DFT results

When cubic Cr$_{23}$C$_6$ (space group Fm$\bar{3}$m, #225) is calculated with SCAN (remark: doubtful: it includes the strain energy of another functional's geometry), the ΔH$_f$ is -0.06 eV per atom. When it is measured, the formation enthalpy is -87.2 kcal/mol (298 K). When KNa2P (space group Fm-3m) is calculated with SCAN+rVV10 (remark: doubtful: it includes the strain energy of another functional's geometry), the ΔH$_f$ is -0.42 eV per atom. We ran vdW-DF3-opt1 on orthorhombic V$_3$Ru (space group Cmcm, #63) (remark: doubtful: it includes the strain energy of another functional's geometry) and found that its ΔH$_f$ is -0.30 eV per atom. We ran DFT-r2SCAN on orthorhombic Pb$_8$Se$_5$STe$_2$ (space group F222, #22) and found that its ΔH$_f$ is -0.62 eV per atom.